Mg on Sm's site in Sm2Ti2O5S2 (I4/mmm) was studied in r2SCAN with HSE06 band edges (remark: further charges may be stable), where its unpaired electrons outside 4f shells (charge 0) equals 1 and its unpaired electrons outside 4f shells (charge -1) equals 0.00.
Dy on Na's site in Na2PtSe2 (Cmc21) (site 4a at 0 0.06 0) was studied in r2SCAN with HSE06 band edges (remark: further charges may be stable), where its unpaired electrons outside 4f shells (charge +2) equals 0.00, its unpaired electrons outside 4f shells (charge +1) equals 1 and its unpaired electrons outside 4f shells (charge 0) equals 0.00.